Q: What does r2SCAN give for magnesium silicide (MgSi) (Cmcm) (remark: without LO-TO splitting)?
A: The maximum zone-center phonon frequency (no LO-TO splitting) is 416 cm-1.

Task: estimate the MACE-MPA-0 (machine-learned potential) result for AgMnO2 (Cmcm) (remark: without LO-TO splitting).
Answer: maximum zone-center phonon frequency (no LO-TO splitting) 572 cm-1

Task: estimate the PBE result for Hg2SSe (P-4m2) (-0.5% biaxial strain in the (001) plane) (remark: without LO-TO splitting).
Answer: maximum zone-center phonon frequency (no LO-TO splitting) 211 cm-1

Task: estimate the PBEsol result for In3Ga2P3As2 (R3m) (at 1 GPa) (remark: without LO-TO splitting).
Answer: maximum zone-center phonon frequency (no LO-TO splitting) 340 cm-1